DFT results

formula  system  method  remark  result
amorphous InGaZnO4  O atom (neighbours Ga at 1.83 Å (which has 4 O), Zn at 1.97 Å (5 O), Ga at 2.00 Å (4 O); 2.43 Å from the defect) at interstitial H (charge -1; as H on metal; nearest metals Ga at 1.6 Å, Ga at 2.6 Å, In at 2.7 Å, Zn at 2.9 Å and Ga at 3.0 Å)  r2SCAN ΔSCF  not checked against measurements; a learned potential made the glass; usually not the lowest form at this charge; without the cell's charged background, about 0.2 eV higher per unit of positive charge  core-level O 1s binding-energy shift (relative to its element's mean in the defect-free film) -0.60 eV
gas-phase dissociation Te(iPr)2 → Te(iPr) + iPr  -  PBE0-D3(BJ)//ωB97X-D3(BJ)  not checked against measurements; a structure keeps a stray imaginary mode  bond dissociation energy at 0 K 1.98 eV